Simulation summary

Compound & Symmetry & Method & Result & measured \\
\hline
PdCaN & P4$_{2}$/mmc & isotropic Eliashberg theory in PBEsol & isotropic Migdal–Eliashberg critical temperature 0.0 K & - \\
RbH & Cmcm & HSE06 & formation energy -0.14 eV per atom & RbH (fcc): formation enthalpy = -52.3 kJ/mol \\
Ba$_{3}$NaS$_{3}$Br & R3m & the Bethe-Salpeter equation (on r²SCAN's bands) & Bethe-Salpeter binding energy E$_{b}$ of the first singlet exciton 0.419 eV; energy of the first bright exciton relative to the lowest singlet exciton 4 meV; total oscillator strength density of the lowest-lying bright exciton 0.14 per nm³; first bright exciton's oscillator strength in its most strongly absorbed polarisation 0.2 per nm³; exciton singlet–triplet splitting 22.8 meV & - \\
PdZr$_{6}$Sb$_{2}$ & P$\bar{6}$2m & PBEsol & electron-phonon resistivity at 300 K along the direction of highest conductivity 21.64 μΩ cm; resistivity anisotropy ρ$_{max}$/ρ$_{min}$ 5.11; ρ$_{ph}$(77 K) from Ziman's resistivity formula 7.77 μΩ cm; temperature coefficient of resistivity (TCR) due to electron-phonon scattering at 300 K 0.36 % per K; Drude relaxation time at 300 K 10.2 fs; ħω_p (PBEsol) 3.21 eV & - \\